Sr4Ca4Ti3Ge5O24 (space group P1), (1-10) surface by r²SCAN => surface energy 1.25 J/m²
antiferroelectric lead zirconium oxide by r2SCANh (remark: the crystal is unstable) => energy to give off solid PbO -0.20 eV per formula unit of PbO
intermetallic NbRu (space group R-3m, No. 166), spin-paired calculation by r²SCAN => energy of formation -0.24 eV per atom
AuRuF7 (space group P-1) by r2SCAN+rVV10 => largest atomic moment 1.04 μB, magnetisation 0.00 T, lead of parallel spins over the best other order -15 meV per magnetic atom
Cs2TlNiCl6 (space group P4/mmm) by r2SCAN+rVV10 => shear modulus 18 GPa, Young's modulus 47 GPa
iron copper carbide (FeCuC) (space group C2/m, No. 12) by r²SCAN => volume 11.2 Å³ per atom
CrTlCsGeBr6 (space group I4/m, No. 87) by r2SCAN+rVV10 => density 5.07 g/cm³, energy above competing phases 80 meV/atom, cohesive energy 3.06 eV/atom
Au2Sn2O3 (space group P21/c) by r2SCAN+rVV10 => volume 15.0 Å³ per atom